According to r2SCAN+rVV10 shifted to the HSE06 gap, CsSb2Br7 (space group P-1, no. 2) has a refractive index at 589 nm for light polarized at 32° to b of 2.27, a principal refractive index at 589 nm (axis inclined 24° to c) of 2.30 and an index of refraction at 28° to the a-axis for a wavelength of 589 nm of 2.35.
At the r2SCAN level, CaCu2GaSi (space group Imm2) shows a Cu 3d electron count per atom (filled states) of 9.7, an occupied Cu 3d band centre relative to E_F of -3.24 eV, a Ga 4s electron count per atom (filled states) of 1.3, an occupied Ga 4s band centre relative to E_F of -6.65 eV, a Ga 4p electron count per atom (filled states) of 2.7 and an occupied Ga 4p band centre relative to E_F of -3.32 eV.